First-principles data

## tetragonal Al1 Ni12 Si3 (P4/mmm, No. 123)
DFT (LDA) results
formation enthalpy: -0.53 eV/atom

## monoclinic H1 Sb1 Se2 (C2/m, No. 12)
PET-OMat-S+D3(BJ) (machine-learned potential) results
formation enthalpy: -0.14 eV/atom

## tetragonal F6 Nb1 V1 (I4/mmm, No. 139)
DFT-r2SCAN results
remark: doubtful: it includes the strain energy of another functional's geometry
formation enthalpy: -3.20 eV/atom

## CaSn2S3 (P-3m1)
DFT-r2SCAN results
formation enthalpy: -1.07 eV/atom

## orthorhombic Ag1 Mg2 Sr1 (Cmcm, No. 63)
PET-OMat-S (machine-learned potential) results
formation enthalpy: -0.22 eV/atom

## monoclinic Ag1 K1 O2 (C2/m, No. 12)
SevenNet-l3i5 (machine-learned potential) results
formation enthalpy: -0.67 eV/atom

## Y2ZrCu6 (P6/mmm)
DFT-HSE06 results
remark: doubtful: it includes the strain energy of another functional's geometry
formation enthalpy: -0.14 eV/atom

## tetragonal Co1 In2 Ir1 (P4/mmm, No. 123)
DFT-r2SCAN results
formation enthalpy: -0.01 eV/atom

## rhombohedral Lu1 O1 P1 Zn1 (R-3m, No. 166)
MACE-MPA-0 (machine-learned potential) results
formation enthalpy: -1.94 eV/atom

## tetragonal Ca2 Cr3 O10 Sr2 (I4/mmm, No. 139)
PBE+U results
formation enthalpy: -2.68 eV/atom

## orthorhombic Pb7 Sc3 (Cmmm, No. 65)
PET-OMat-S (machine-learned potential) results
formation enthalpy: -0.20 eV/atom

## LaOs2Zn2C (P4/mmm)
vdW-DF-cx results
formation enthalpy: -0.20 eV/atom

## cubic Mo3 O12 Re1 (Im-3m, No. 229)
DFT-r2SCAN results
formation enthalpy: -1.94 eV/atom

## Ru3Al4 (R-3m)
DFT-PBEsol results
formation enthalpy: -0.47 eV/atom

## tetragonal Pt1 Ti1 (P4/nmm, No. 129)
RPA@PBEsol results
remark: doubtful: it includes the strain energy of another functional's geometry
formation enthalpy: -0.79 eV/atom

## orthorhombic C2 Ta3 (Cmcm, No. 63)
DFT (LDA) results
remark: doubtful: it includes the strain energy of another functional's geometry
formation enthalpy: -0.56 eV/atom

## tetragonal Ag1 Cd1 Li1 S4 Si1 (I-4, No. 82)
DFT-HSE06 results
formation enthalpy: -0.82 eV/atom

## Al5Cd (Pmma)
DFT-HSE06 results
remark: doubtful: it includes the strain energy of another functional's geometry
formation enthalpy: 0.13 eV/atom

## monoclinic Co1 In1 Ru4 (Pm, No. 6)
MACE-MPA-0 (machine-learned potential) results
formation enthalpy: 0.23 eV/atom

## cubic Ir1 Ru7 (Fm-3m, No. 225)
DFT-HSE06 results
remark: doubtful: it includes the strain energy of another functional's geometry
formation enthalpy: 0.08 eV/atom

## orthorhombic Lu2 Si2 Zn1 (Immm, No. 71)
AM05 results
remark: doubtful: it includes the strain energy of another functional's geometry
formation enthalpy: -0.68 eV/atom

## tetragonal Co2 Cu1 Mo1 (I4/mmm, No. 139)
DFT-PBEsol results
formation enthalpy: 0.04 eV/atom

## Zn4HgSeTe4 (I4mm)
PET-OMAD-S (machine-learned potential) results
formation enthalpy: -0.18 eV/atom

## tetragonal Au1 Ni1 P1 (P4/nmm, No. 129)
DFT-PBEsol results
formation enthalpy: -0.13 eV/atom